Calculated properties

With DFT (r2SCAN), we obtain for MgGa5 (Cmmm) an average volume of magnesium atoms by Bader partitioning of 6.5 Å3 and an average volume of gallium atoms by Bader partitioning of 20.2 Å3.
Calculations on Sr2Ni3Zn2 (C2/m) with DFT (r2SCAN) yield an average volume of strontium atoms by Bader partitioning of 20.7 Å3, an average volume of nickel atoms by Bader partitioning of 20.4 Å3 and an average volume of zinc atoms by Bader partitioning of 21.4 Å3.
Calculations on CsInGe (P4/nmm) with DFT (r2SCAN) yield an average volume of cesium atoms by Bader partitioning of 41.0 Å3, an average volume of indium atoms by Bader partitioning of 25.1 Å3 and an average volume of germanium atoms by Bader partitioning of 34.7 Å3.
Calculations on Cu5Zn2Ge (I4/mmm) with DFT (r2SCAN) yield an average volume of copper atoms by Bader partitioning of 12.0 Å3, an average volume of zinc atoms by Bader partitioning of 12.3 Å3 and an average volume of germanium atoms by Bader partitioning of 14.9 Å3.
With DFT (r2SCAN), we obtain for NbRh2Pd2 (Cmcm) an average volume of niobium atoms by Bader partitioning of 12.2 Å3, an average volume of rhodium atoms by Bader partitioning of 15.5 Å3 and an average volume of palladium atoms by Bader partitioning of 15.5 Å3.
Calculations on Na6BaBr8 (Fm-3m) with r²SCAN+rVV10 yield an average volume of sodium atoms by Bader partitioning of 9.8 Å3, an average volume of barium atoms by Bader partitioning of 26.3 Å3 and an average volume of bromine atoms by Bader partitioning of 43.1 Å3.
Calculations on V2Pd3Au2 (P-1) with DFT (r2SCAN) yield an average volume of vanadium atoms by Bader partitioning of 11.4 Å3, an average volume of palladium atoms by Bader partitioning of 16.4 Å3 and an average volume of gold atoms by Bader partitioning of 17.9 Å3.
With r²SCAN+rVV10, we obtain for NaTlMgBr6 (P-31c) an average volume of sodium atoms by Bader partitioning of 9.8 Å3, an average volume of thallium atoms by Bader partitioning of 19.4 Å3, an average volume of magnesium atoms by Bader partitioning of 5.9 Å3 and an average volume of bromine atoms by Bader partitioning of 38.0 Å3.